{"formula": "pristine GaAs(110)", "case": "surface As atom (bonded to 2 Ga, and to O of the adsorbate; 1.3 Å above the adsorbate-free surface's top heavy atom) beside intact adsorbed O3, areal coverage of 0.74 per square nanometer", "xc": "r²SCAN ΔSCF on r²SCAN+rVV10 geometries", "remark": "its lab check passed, but had no case like this; at best metastable, as a reacted form is lower; a bond of the surface opens", "As 3d5/2 relative binding energy (substrate line set to zero) [eV]": 0.73, "initial-state contribution to the substrate-referenced arsenic 3d5/2 binding-energy shift [eV]": 0.40, "final-state term of ΔEB(As 3d5/2) relative to the substrate peak [eV]": 0.33}
{"formula": "amorphous SiO2 on amorphous InGaZnO4", "case": "Si atom (bonded to 3 O at 1.56 to 1.59 Å; 4.1 Å from the defect's centre; 0.6 Å into the amorphous SiO2 from the interface) at an O vacancy with added S (charge +6; 2.8 Å into the amorphous InGaZnO4 from the interface) in a stack", "xc": "PBEsol ΔSCF on HSE06 geometries", "remark": "atoms' shifts narrowly missed their lab check; one small model of the interface; includes a wider rearrangement of the stack; an unsure alignment; atoms move off their sites; the passivant doesn't stay bonded at the defect; the frozen core made Si's shifts 12% too large in test molecules", "change in the same atom's Si 2p binding energy on introducing the defect [eV]": 1.65, "Si 2p ΔBE, initial-state part (with defect minus without, same atom) [eV]": 1.65, "Si 2p chemical shift due to final-state effects, relative to the same atom in the defect-free system [eV]": 0.00}
{"formula": "N diffusion along the coincidence interface between Rh (111) and the O-terminated (0001) face of α-quartz SiO2", "case": "13:4 surface unit cells, twist angle 13.9°, in-plane strain in SiO2 of -1.5% and -1.5%", "xc": "RPBE", "remark": "the same calculation in r2SCAN missed its lab check; an idealized interface; some host atoms leave their sites in the lowest form", "E(N_i) − E(most stable N state there) [eV]": 0.00}
{"formula": "wet-chemical scission of the gallium silicate model compound Si(OH)3–OGa(OH)2(H2O) at its Si–O linkage by F⁻ in aqueous medium", "case": "associative alternative to the lowest reaction path identified, at 1 M etchant with 3 more explicit waters", "xc": "LC-ωPBE-D3(BJ)/SMD//B3LYP-D4", "remark": "this method missed its lab check; the metal has fewer neighbors than in many solids, so may react far more easily than its film; the metal may hold too few waters; forms with a further bridge, which can be much lower, were left out", "free energy of activation ΔG_act (25 °C, max. rise from reactants or any prior minimum) [kJ/mol]": 61.9}